Calculated properties

Q: What does HSE06-D3(BJ)//r2SCAN+rVV10 with a CCSD(T) cluster correction give for the etch step (*O)2Si(OH)2 + HCOOH(g) → (*O)Si(OCHO)(OH)2 + *OH (HCOOH breaking the Si-O back bond; once the site has reacted with 1 H2O) on amorphous SiO2 with 4.1 OH per nm² (at the Si that starts bonded to O at 1.61, O at 1.63, O at 1.63 and O at 1.63 Å, whose 1.63 Å bond breaks, 1.45 nm² cell) (remark: not checked against measurements; one patch of a glass that a learned potential made; one site of one small amorphous model; the surface is metastable, as it has a lower form)?
A: The adsorption energy before reaction (negative if bound) is -0.84 eV and the reaction energy (from the separated reactants to the product) is 0.04 eV.

Q: What does RPBE//r2SCAN+rVV10 give for the reaction Si2H6(g) → Si2H5* + H* (dissociative adsorption) at the two atoms of one dimer (bare Si and bare Si) on clean silicon (001) 2×1 surface with one gallium atom in the nearest like top-layer site not bonded to the site (cell cross-section 2.36 nm² parallel to the surface) (remark: not checked against measurements)?
A: The adsorption energy before reaction (negative if bound) is 0.12 eV and the reaction energy (from the separated reactants to the product) is -1.63 eV.

Task: estimate the HSE06-D3(BJ)//r2SCAN+rVV10 with a ωB97M-V cluster correction result for the reaction GeH3CH3(g) → GeH2CH3* + H* (dissociative adsorption) at the two atoms of one dimer (bare Si and bare Si) on 2×1-reconstructed Si(001), otherwise H-terminated (cell cross-section 2.36 nm² parallel to the surface) (remark: not checked against measurements).
Answer: adsorption energy before reaction (negative if bound) -0.56 eV and reaction energy (from the separated reactants to the product) -2.65 eV

Q: What does r2SCAN+rVV10 give for the reaction H2 → H* + H* (dissociative adsorption) on bare α-Al2O3(0001) (1.37 nm² cell) (remark: not checked against measurements)?
A: The adsorption energy before reaction (negative if bound) is -0.23 eV and the reaction energy (from the separated reactants to the product) is -0.49 eV.